| Formula | Symmetry | Case | Method | Minimum F-Os distance [angstrom] | Separation of the fluorine atom from the closest ideal F-neighboring osmium lattice site [angstrom] | Fluorine hopping distance [angstrom] |
|---|---|---|---|---|---|---|
| Os | P63/mmc | F migration by the interstitial mechanism, at the highest saddle for diffusion along [001], F next to 6 Os | r²SCAN | 2.15 | 1.92 | 0.85 |